Calculated properties

- amorphous Ga2O3, O atom (bonded to 3 Ga; 2.95 Å from the defect) at interstitial H (charge -1; as H on metal; nearest metals Ga at 1.5 Å, Ga at 3.0 Å, Ga at 3.1 Å, Ga at 3.1 Å and Ga at 3.2 Å): DFT (r2SCAN) (remark: such values missed their lab check; a learned potential made the glass; usually not the lowest form at this charge) nuclear quadrupole coupling constant C_Q of ¹⁷O 4.78 MHz, asymmetry parameter of the nuclear quadrupole interaction 0.20
- low-density a-InGaZnO4 model with ρ = 4.75 g·cm⁻³, O atom (bonded to 1 In and 3 Zn; 2.89 Å from the defect) at interstitial H (charge -1; as a hydroxyl; nearest metals Zn at 2.4 Å, Zn at 2.4 Å, Zn at 2.5 Å, Zn at 2.5 Å and Ga at 2.6 Å): LAK on r2SCAN geometries (remark: such values missed their lab check; a learned potential made the glass; it may ionize in a larger cell; metals trap two of the electrons, and in HSE06 such forms are almost never as stable as charge +1) nuclear quadrupole coupling constant C_Q of ¹⁷O 0.90 MHz
- In-Ga-Zn oxide (amorphous, 2:2:1 metal atomic ratio), O atom (bonded to 2 In and 2 Zn; 3.08 Å from the defect) at interstitial H (charge -1; as a hydroxyl; nearest metals Zn at 2.5 Å, In at 2.7 Å, In at 2.8 Å, Ga at 2.9 Å and Zn at 2.9 Å): HSE06 on r2SCAN geometries (remark: such values missed their lab check; a learned potential made the glass; it may ionize in a larger cell; metals trap two of the electrons, and in HSE06 such forms are almost never as stable as charge +1; includes a lasting rearrangement of the glass; the sign means little, as η is near 1) nuclear quadrupole coupling constant C_Q of ¹⁷O 2.61 MHz
- In-Ga-Zn oxide (amorphous, 2:1:1 metal atomic ratio), O atom (bonded to 2 In and 1 Ga at 1.84 to 2.12 Å), defect-free, melt-quenched sample 7: r2SCAN with semicore states (remark: such values missed their lab check; a learned potential made the glass) nuclear quadrupole coupling constant C_Q of ¹⁷O 5.30 MHz
- a-In2O3, O atom (bonded to 4 In at 2.10 to 2.37 Å), defect-free, melt-quenched sample 3: DFT (r2SCAN) (remark: such values missed their lab check; a learned potential made the glass) nuclear quadrupole coupling constant C_Q of ¹⁷O -2.97 MHz, asymmetry parameter of the nuclear quadrupole interaction 0.73
- amorphous In-Ga oxide (In:Ga = 1:1), O atom (bonded to 1 In and 3 Ga at 1.86 to 2.17 Å), defect-free, quenched sample 2: LAK on r2SCAN geometries (remark: such values missed their lab check; a learned potential made the glass) nuclear quadrupole coupling constant C_Q of ¹⁷O -3.33 MHz
- In-Ga-Zn oxide (amorphous, 2:1:2 metal atomic ratio), O atom (bonded to 2 In, 1 Ga and 1 Zn; 3.96 Å from the defect) at interstitial H (charge +1; as a hydroxyl; nearest metals Zn at 2.4 Å, Zn at 2.5 Å, In at 2.8 Å, Ga at 3.0 Å and In at 3.1 Å): LAK on r2SCAN geometries (remark: such values missed their lab check; a learned potential made the glass) nuclear quadrupole coupling constant C_Q of ¹⁷O 1.20 MHz
- In-Ga-Zn oxide (amorphous, 4:2:3 metal atomic ratio), O atom (bonded to 2 In and 1 Zn; to 2 In and 2 Zn without the defect; 2.73 Å from the defect) at an O vacancy holding two H (charge +2; as one H on metal and a hydroxyl; the missing O was bonded to 3 In; nearest metals In at 2.1 Å, In at 2.5 Å, Zn at 2.8 Å, In at 2.9 Å and Zn at 3.4 Å): LAK on r2SCAN geometries (remark: such values missed their lab check; a learned potential made the glass) nuclear quadrupole coupling constant C_Q of ¹⁷O 3.75 MHz
- amorphous In-Ga-Zn oxide (In:Ga:Zn = 3:1:2), O atom (bonded to 2 In, 1 Ga and 1 Zn; 2.93 Å from the defect) at an O vacancy holding one H (charge +1; as H on metal; the missing O was bonded to 3 In; nearest metals In at 2.1 Å, In at 2.2 Å, In at 2.6 Å, Zn at 3.3 Å and Zn at 3.5 Å): DFT (r2SCAN) (remark: such values missed their lab check; a learned potential made the glass) nuclear quadrupole coupling constant C_Q of ¹⁷O -1.93 MHz, asymmetry parameter of the nuclear quadrupole interaction 0.74
- a-GaZnO (Ga:Zn = 2:1), O atom (bonded to 2 Ga and 1 Zn; 3.56 Å from the defect) at an O vacancy holding one H (charge -1; as H on metal; the missing O was bonded to 3 Ga; nearest metals Ga at 1.4 Å, Ga at 1.6 Å, Ga at 2.2 Å, Ga at 3.4 Å and Zn at 3.4 Å): LAK on r2SCAN geometries (remark: such values missed their lab check; a learned potential made the glass; metals trap two of the electrons, and in HSE06 such forms are almost never as stable as charge +1) nuclear quadrupole coupling constant C_Q of ¹⁷O 4.55 MHz
- In-Ga-Zn oxide (amorphous, 2:1:3 metal atomic ratio), O atom (bonded to 3 In and 2 Zn at 2.09 to 2.44 Å), defect-free, melt-quenched sample 1: r2SCAN with semicore states (remark: such values missed their lab check; a learned potential made the glass; the sign means little, as η is near 1) nuclear quadrupole coupling constant C_Q of ¹⁷O 0.78 MHz
- amorphous In-Ga-Zn oxide (In:Ga:Zn = 1:2:1), O atom (of a hydroxyl; neighbours Ga at 1.85 Å (which has 4 O), In at 2.11 Å (6 O); H at 1.003 Å; 1.0 Å from the defect) at interstitial H (charge +1; as a hydroxyl; nearest metals Ga at 2.5 Å, Ga at 2.5 Å, In at 2.6 Å, Ga at 2.9 Å and Ga at 3.3 Å): LAK on r2SCAN geometries (remark: such values missed their lab check; a learned potential made the glass) nuclear quadrupole coupling constant C_Q of ¹⁷O 5.32 MHz, asymmetry parameter of the nuclear quadrupole interaction 0.80
- a-InZnO (In:Zn = 1:1), O atom (bonded to 3 In and 1 Zn; 3.34 Å from the defect) at an O vacancy (charge +2; the missing O was bonded to 2 In and 2 Zn; nearest metals Zn at 2.3 Å, In at 2.5 Å, In at 2.7 Å, Zn at 3.1 Å and Zn at 3.2 Å): LAK on r2SCAN geometries (remark: such values missed their lab check; a learned potential made the glass) nuclear quadrupole coupling constant C_Q of ¹⁷O 2.48 MHz
- amorphous In-Ga-Zn oxide (In:Ga:Zn = 3:1:1), O atom (bonded to 2 In and 2 Ga; 2.84 Å from the defect) at an O vacancy holding one H (charge +1; as H on metal; the missing O was bonded to 3 In; nearest metals In at 2.1 Å, In at 2.1 Å, In at 2.1 Å, Ga at 3.5 Å and In at 3.8 Å): LAK on r2SCAN geometries (remark: such values missed their lab check; a learned potential made the glass) nuclear quadrupole coupling constant C_Q of ¹⁷O 4.11 MHz
- a-InGaO (In:Ga = 1:2), O atom (bonded to 3 Ga; 2.40 Å from the defect) at an O vacancy holding two H (charge +2; as one H on metal and a hydroxyl; the missing O was bonded to 4 Ga; nearest metals Ga at 1.8 Å, Ga at 2.0 Å, Ga at 2.2 Å, Ga at 2.2 Å and Ga at 3.3 Å): HSE06 on r2SCAN geometries (remark: such values missed their lab check; a learned potential made the glass) nuclear quadrupole coupling constant C_Q of ¹⁷O 5.15 MHz
- In-Ga-Zn oxide (amorphous, 5:1:3 metal atomic ratio), O atom (bonded to 4 In; 3.60 Å from the defect) at interstitial H (charge +1; as a hydroxyl; nearest metals In at 2.5 Å, In at 2.6 Å, In at 2.7 Å, In at 2.7 Å and In at 3.0 Å): DFT (r2SCAN) (remark: such values missed their lab check; a learned potential made the glass) nuclear quadrupole coupling constant C_Q of ¹⁷O -2.95 MHz, asymmetry parameter of the nuclear quadrupole interaction 0.37